{"formula": "amorphous In-Zn oxide (In:Zn = 1:3)", "case": "Zn atom (bonded to 4 O; 2.44 Å from the defect) (the higher in coupling of 2 such) at an O vacancy holding two H (charge +2; as one H on metal and a hydroxyl; the missing O was bonded to 3 In and 1 Zn; nearest metals Zn at 1.7 Å, In at 2.0 Å, In at 2.6 Å, In at 3.0 Å and In at 3.6 Å)", "xc": "HSE06 on r²SCAN geometries", "remark": "such values missed their lab check; a learned potential made the glass", "C_Q(⁶⁷Zn) [MHz]": 25.3}
{"formula": "hexagonal ZrB2", "sg": "P6/mmm, hexagonal", "case": "rhodium impurity atoms dissolved, chemical-potential range limited by precipitation of the pure elements or by vacancies forming spontaneously, without other compounds as competing phases", "xc": "optB86b-vdW on r²SCAN geometries", "remark": "not checked against measurements; may not be converged with the cell's size; this route is in doubt", "activation energy for interstitial diffusion at equilibrium under Zr-rich conditions, referenced to the most stable site [eV]": 7.64, "activation energy for interstitial diffusion at equilibrium under B-rich conditions, referenced to the most stable site [eV]": 8.73}
{"formula": "bixbyite In2O3", "sg": "Ia-3", "case": "Mg on In's site next to a vacancy of In, on the In site with 6 O neighbours at a mean 2.18 Å and the In site with 6 O neighbours at a mean 2.19 Å, net spin 4 μB at charge +2 and 3 μB at charge +1", "xc": "HSE06 hybrid DFT", "remark": "the same atoms are lower as another defect; the host also self-traps holes; from an extrapolated curve; such barriers missed their lab check, and real ones can be far lower", "Eb,p (classical, CC diagram, q = +1 before capture) [eV]": 0.07, "Marcus barrier height for hole trapping at the defect with charge +1 [eV]": 0.07}
{"formula": "orthorhombic TiSi2", "sg": "Fddd, orthorhombic", "case": "free-standing [001] NW (diameter 0.43 nm), crystal axes a, b, c in increasing length, each repeating unit containing 9 atoms as Ti3Si6", "xc": "r2SCAN meta-GGA", "remark": "not checked against measurements; partly reconstructed from the ideal cut; magnetic here, unlike the bulk, perhaps spuriously", "energy per atom relative to the bulk crystal at 0 K [eV atom⁻¹]": 1.487, "excess energy normalized by the nominal surface area at 0 K [J/m2]": 1.85}
{"formula": "clean Mo(110)", "case": "band of the antisymmetric C-H stretch of CH3 bonded to C (one mode per cell) at the reacting site before the step Et* → CH2=CH2* + H* (earlier: Et is adsorbed alone), simulation cell of 1.1 nm²", "xc": "rev-vdW-DF2", "remark": "not checked against measurements", "infrared band strength per cell for out-of-plane polarisation [km/mol]": 0.0}
{"formula": "amorphous gallium zinc oxide with an atomic Ga:Zn ratio of 1:1", "case": "O atom (bonded to 3 Ga and 1 Zn; to 3 Ga without the defect; 3.06 Å from the defect) at an O vacancy holding two H (charge 0; as two H on metals; the missing O was bonded to 2 Ga and 1 Zn; nearest metals Ga at 1.8 Å, Ga at 1.9 Å, Zn at 2.4 Å, Zn at 2.6 Å and Ga at 3.4 Å)", "xc": "HSE06 on r²SCAN geometries", "remark": "such values missed their lab check; a learned potential made the glass; includes a lasting rearrangement of the glass; the sign means little, as η is near 1", "¹⁷O C_Q [MHz]": 2.35}
{"formula": "gaseous YCp2H", "case": "name: bis(cyclopentadienyl)hydridoyttrium", "xc": "PBE0-D3(BJ)//ωB97X-D3(BJ)", "remark": "not checked against measurements", "first vertical ionization energy [eV]": 8.13, "adiabatic ionisation energy to the rearranged cation [eV]": 6.78, "EA (adiabatic) [eV]": 0.34, "vertical photodetachment energy of the anion [eV]": 0.43}
{"formula": "Ta2C", "sg": "P-3m1", "case": "Na on Ta's site", "xc": "PBEsol on r²SCAN geometries", "remark": "not checked against measurements", "defect formation energy of dissolved Na, chemical potentials fixed by bulk Na and bulk Ta [eV]": 4.84}
{"formula": "c-Si", "case": "S-Pt pair (SSi–PtSi), charge +1, spin 1/2, about C1 symmetry, nucleus: Si with 4 Si at 2.35 to 2.37 Å, 5.97 Å from the atom with the most spin", "xc": "PBEsol on HSE06 geometries", "integrated spin magnetization in the atom's Voronoi volume [electrons]": 0.019}
{"formula": "added hydrogen atom in amorphous Ru37Ta37N26", "case": "single configuration, highest saddle point along the easiest infinite (percolating) pathway, Ru/Ru/Ta neighbours at 1.68/1.71/1.92 Å, no zero-point correction", "xc": "r2SCAN meta-GGA", "remark": "not checked against measurements; for H in metallic glasses such barriers are mostly above the measured ones; a learned potential made the glass", "overall activation barrier per atom for permeation from H2 in the gas phase [eV]": 0.43, "diffusion energy barrier [eV]": 0.87}
{"formula": "cubic Cu", "sg": "Fm-3m, cubic", "case": "Ir_Cu + H_i defect complex, separated by 1.69 Å, 3 host atoms adjacent to both, 3 Cu around H, 108-site supercell", "xc": "r2SCAN meta-GGA", "relaxation volume change ΔV_rel on pairing [Å3]": 1.6, "largest displacement among the host lattice atoms [angstrom]": 0.15, "Ir Bader charge [e]": -0.57, "d_min(Ir-Cu) [angstrom]": 2.54, "displacement of Ir from the ideal lattice site [angstrom]": 0.06, "H Bader charge [e]": -0.22}
{"formula": "isolated neutral La–Pb atom pair", "case": "lowest potential curve found, separated-atom asymptote set to zero", "xc": "scalar-relativistic r²SCAN", "remark": "not checked against measurements; r2SCAN's free La atom has a configuration that isn't the lowest in CCSD(T); lacks spin-orbit coupling, which matters here", "interatomic potential at 2 Å [eV]": 7.013, "interatomic potential at 2.2 Å [eV]": 1.842, "interatomic potential at 2.4 Å [eV]": -0.654, "interatomic potential at 2.6 Å [eV]": -1.642}